[GLLB-SC] rhombohedral ordered Mg₀.₅Zn₀.₅O (R3m), biaxial ε_∥ = -0.8%, (0001) plane: computed band gap = 3.9 eV [measured: Mg0.5Zn0.5O (alloy): band gap = 4.5 eV (film)]
[SevenNet-0 (machine-learned potential)] HfZr2TiO8 (C222), +2.4% biaxial strain in the (001) plane: volume = 14 Å³/atom
[GGA-PBEsol] perovskite KNiF3 (Pm-3m) (remark: not the ground state): formation energy = -2.1 eV/atom
[B3PW91] zinc-blende cadmium sulfide, (110) biaxial strain, ε_∥ = -1.5%, ε_⊥ = 0: computed band gap = 2.4 eV [measured: unstrained CdS (sphalerite, F-43m): band gap = 2.4 eV]